compound, symmetry, method, calculated energy gap [eV]
tetragonal ZrHf3O8, "I-42m, No. 121", HSE06 with spin-orbit coupling, 6.16
monoclinic Sc6N5, "C2/m, No. 12", r2SCAN, 0.00
Sb8Se3S9, P-1, HSE06+D3, 1.63
trigonal BeSeO4, "P3_121, No. 152", DD-RSH-CAM with spin-orbit coupling, 9.07